{"compound": "Li2HfZr3N6", "space_group": "C2/m", "method": "r²SCAN", "density [g/cm³]": 6.55, "energy above competing phases [meV/atom]": 49, "cohesive energy [eV/atom]": 6.29}
{"compound": "hawleyite (CdS)", "method": "r²SCAN+rVV10", "density [g/cm³]": 4.80, "cohesive energy [eV/atom]": 2.97, "experiment": "density = 4.826 g/cm³ (sphalerite); CdS (P63mc): cohesive energy = 132 kcal/mol"}
{"compound": "SrGaP", "space_group": "Pnma", "method": "HSE", "density [g/cm³]": 4.30, "energy above competing phases [meV/atom]": 16}
{"compound": "orthorhombic YF3", "space_group": "Pnma", "method": "r²SCAN", "density [g/cm³]": 5.06, "cohesive energy [eV/atom]": 6.18, "experiment": "density = 5.069 g/cm³ (orthorhombic YF3 type, X-ray density, X-ray diffraction), cohesive energy = 6.14 eV per atom (heats of formation)"}
{"compound": "Pd2AuH2", "space_group": "I4/mmm", "method": "r²SCAN", "density [g/cm³]": 12.65, "energy above competing phases [meV/atom]": 5, "cohesive energy [eV/atom]": 3.35, "states at Fermi level [per eV per atom]": 0.18}
{"compound": "Y3Ti5N8", "space_group": "R-3m", "method": "r²SCAN", "density [g/cm³]": 5.73, "energy above competing phases [meV/atom]": 144, "cohesive energy [eV/atom]": 6.44, "states at Fermi level [per eV per atom]": 0.35}
{"compound": "Rb2SiS3", "space_group": "C2/m", "method": "r²SCAN+rVV10", "density [g/cm³]": 2.82, "energy above competing phases [meV/atom]": -40, "cohesive energy [eV/atom]": 3.94}
{"compound": "NdNiSnH", "space_group": "Pnma", "method": "r²SCAN+rVV10", "density [g/cm³]": 8.13, "energy above competing phases [meV/atom]": -30, "states at Fermi level [per eV per atom]": 0.41}